DFT results

* monoclinic indium gallium nitride In5GaN6 (#8): r²SCAN+D4 formation energy -0.2 eV per atom
* HfTiFe2Ir2Ga2 (P-4m2): HISS calculated widest gap near the Fermi level 1.771 eV, calculated gap between filled and empty levels 1.771 eV
* hexagonal Zr-In compound Zr3In (#194): r²SCAN density of states within about 0.2 eV of the Fermi level 0.880 states/eV per atom
* (11-20)-oriented trigonal ScTlGeBr6 surface (#149), film thickness 7.0 Å: HISS+SOC calculated band gap 4.2 eV
* monoclinic ordered WS1.5Te0.5 (#12), 2D slab, 1L: BEEF-vdW (remark: doubtful) ionization energy 6.1 eV
* orthorhombic thallium palladium selenide Tl2Pd3Se4 (#69): r²SCAN hole mass (harmonic mean over directions) 0.530 m_e
* (110)-oriented antifluorite magnesium methanide surface, film thickness 15.3 Å: TASK electron affinity 2.4 eV
* FePtNi (C2), (100) surface, 8.5 Å film: HSE06 magnetic moment 1.5 μB per atom